formula, space group, system, method, remark, net magnetization [μB per atom], experimental value
LaFeO3, Imma, -, LDA, -, 0.66, "LaFeO3 (orthorhombic perovskite, Pnma): saturation moment per atom 0.0088 μB (single crystal, in a saturating field, weak ferromagnetic moment of canted antiferromagnet)"
Sc₃CrN, Pm3̄m, -, MS2, not the ground state, 1.09, -
HfMnCoRh, F4̄3m, -0.5% [001] uniaxial strain, PBEsol, -, 1.22, -
TiCo₆Al₆, Immm, biaxially strained by +2% in the (001) plane, PBEsol, -, 0.27, -
CoIr₅Si₃, I4̄m2, -, PBEsol+SOC, doubtful, 0.04, -
VCd₁₂, Im3̄, -, PBEsol, -, 0.20, -
MoCo₇, P6̄m2, -, TM, -, 0.90, -
Eu₂MgZnAl₆, C222, -, PBEsol, -, 1.39, -
FeSi-type CrGe, -, -0.75% [111] uniaxial strain, HSE06, doubtful: the cell isn't fully relaxed, 1.25, -
Cr₃Al₄, I4/mmm, "(001) in-plane biaxial strain of -2.4%, no out-of-plane cell relaxation", LDA, -, 0.24, -
VCrMnGe, F4̄3m, -2.4% [110] uniaxial strain, PBEsol, doubtful, 0.48, -
TaVAu₄Ni₂, C222, with the lattice vectors of TaVPt₄Ni₂, HSEsol, -, 0.40, -
ScCo₂Sn, Pm3̄m, -, HSE12s, -, 0.60, ScCo2Sn (Fm-3m): saturation moment per atom 0.255 μB (at 4.2 or 5 K)
Ta4RuFe3, P4/mmm, -, HSE06, -, 0.54, -
FeRu4In5, P4/mmm, on the lattice of FeCo4In5, PBEsol, -, 0.19, -
Fe4Co3, I4/mmm, at 12 GPa, PBEsol, -, 2.20, -
Ti₂O₃, Ia3̄, with the lattice vectors of Mn₂O₃, PBEsol, -, 0.33, -
Ti2ZrMoS8, P2/m, -, r2SCAN+rVV10, -, 0.17, -
RbCrSe₂, R3̄m, FM configuration, HSEsol, -, 0.75, -
Y₂MnNi₄P₃, P4̄m2, -, PBEsol, -, 0.33, -
Fe₇Co₃, P3m1, -, LDA, -, 1.86, "Fe0.7Co0.3 (alloy, bcc, Im-3m): saturation moment per atom 2.45 μB"
FePt2Ni, P4/mmm, -1.5% biaxial strain in the (001) plane, r2SCAN+SOC, -, 1.26, -
TiNiSi-type MnCoSi, -, -1% [010] uniaxial strain, PBEsol, -, 1.07, -
MnN₂Se₂, C2/m, FM configuration, rev-vdW-DF2, -, 0.54, -
HfMnRhFe, F-43m, -, PBEsol, -, 1.07, -
BaVI₄, P2/m, -, LDA, -, 0.50, -
CoB2O4, C2/c, spins parallel, r²SCAN, -, 0.43, -
Eu₃Fe₂O₅, C2/m, -, PBE+U, -, 0.00, -
cubic Laves phase UAl₂, -, -, optB88-vdW, -, 0.74, -
NiSeO₃, Pnma, biaxially strained by -1.5% in the (001) plane, r²SCAN, not the ground state, 0.40, -
Gd₃Pt₂AuIn₃, P6̄2m, with the lattice vectors of La₃Pt₂AuIn₃, LDA, -, 2.35, -
NiCoPd3Al, P-6m2, on the lattice of NiAuPd3Al, LDA, -, 0.41, -